crystal; system; theory; remark; result
pristine W(110); "reaction [C2H6N]* + HfCl4 → Cl* + [C2H6N]HfCl3 at a full inhibitor layer of bis(dimethylamino)dimethylsilane (bound by SiMe2(NMe2)2 → SiC4H12N* + C2H6N*; 1.3 per nm²), 1.48 nm² periodic slab model"; r2SCAN+rVV10; -; "Bader charge of the reacting W atom at the transition state 0.02 e; Bader charge of the reacting N atom at the transition state -1.25 e; Bader charge of the reacting Hf atom at the transition state 2.39 e; Bader charge of the reacting Cl atom at the transition state -0.69 e"
a-WO3 surface (4.1 OH nm⁻²) representing the native oxide of tungsten; reaction Ru(acac)2(CO)2 → Ru(acac)(CO)2* + acac* (Ru(acac)2(CO)2 = bis(acetylacetonato)dicarbonylruthenium), 1.46 nm² periodic slab model; r2SCAN+rVV10; one patch of a glass that a learned potential made; "Bader charge of the reacting W atom at the transition state 3.04 e; Bader charge of the reacting Ru atom at the transition state 1.35 e"
α-cristobalite SiO2(101) with a single-silanol density of 4.9 nm⁻²; "reaction O-WF5* + H → O-WF4* + HF (ligand's removal by a hydrogen atom; following O-H* + WF6 → O-WF5* + HF; the grafted W is bonded to one O of the surface), computational cell spanning 1.63 nm^2"; r2SCAN+rVV10; charges from the smooth valence density; "Bader charge of the reacting W atom at the transition state 3.27 e; Bader charge of the reacting F atom at the transition state -0.62 e; Bader charge of the reacting H atom at the transition state 0.19 e"
bare tetragonal W2N(001), of the β-Mo2N type; "reaction SiMe3(NMe2) → C5H14NSi* + H* (by C-H scission, on the surface's metal atoms; SiMe3(NMe2) = (dimethylamino)trimethylsilane), 1.46 nm² periodic slab model"; r2SCAN+rVV10; "a structure isn't fully relaxed; the slab has a lower form"; "Bader charge of the reacting W atom at the transition state 1.11 e; Bader charge of the reacting C atom at the transition state -1.06 e; Bader charge of the reacting H atom at the transition state -0.07 e"